DFT results

We ran PBEsol on Cd4Se2STe (space group Cm) and found that its formation energy is -0.51 eV per atom.